r2SCAN meta-GGA predicts that brittle cleavage parallel to the (01-11) crystallographic plane of trigonal SiO2 (space group No. 152) (α-quartz structure, cut between atomic planes 0.94 Å apart, with O outermost on both sides) (remark: not checked against measurements; the indices depend on the axes' setting, which may be turned 180° about c from the usual one) has a sum of the unrelaxed surface energies of the two cleavage faces (γ1 + γ2) of 5.83 J/m^2, a critical cleavage stress σc for rigid separation of 45.4 GPa, a crack opening at the maximum of the traction–separation curve of 0.45 Å and an unrelaxed work of separation per bond broken of 6.15 eV.
r²SCAN+rVV10 on r²SCAN geometries predicts that brittle cleavage parallel to the (10-10) crystallographic plane of hexagonal Ti2AlN (space group No. 194) (MAX-phase structure, a corrugated cut whose sides interlock by 0.86 Å, with Al outermost on both sides) (remark: not checked against measurements; this cut was chosen for its relaxed work, and a flat one may break fewer bonds) has a sum of the unrelaxed surface energies of the two cleavage faces (γ1 + γ2) of 4.54 J/m^2 and a peak cohesive stress in unrelaxed cleavage, approximated by the stress at r2SCAN's peak-stress opening of 31.4 GPa.
r2SCAN meta-GGA predicts that brittle cleavage parallel to the (111) crystallographic plane of cubic HfC (space group No. 225) (cut between atomic planes 1.34 Å apart, with Hf outermost on one side and C on the other) (remark: not checked against measurements; r2SCAN probably overstates the clean faces' magnetism) has a sum of the unrelaxed surface energies of the two cleavage faces (γ1 + γ2) of 11.48 J/m^2, a critical cleavage stress σc for rigid separation of 74.4 GPa, a crack opening at the maximum of the traction–separation curve of 0.68 Å and an unrelaxed work of separation per bond broken of 2.23 eV.
r²SCAN+rVV10 on r²SCAN geometries gives brittle cleavage parallel to the (001) crystallographic plane of tetragonal Bi2O2Se (space group No. 139) (anti-ThCr2Si2-type structure, cut between atomic planes 1.81 Å apart, with Se outermost on one side and Bi on the other) (remark: not checked against measurements; may depend on the slab's thickness) a sum of the unrelaxed surface energies of the two cleavage faces (γ1 + γ2) of 3.46 J/m^2.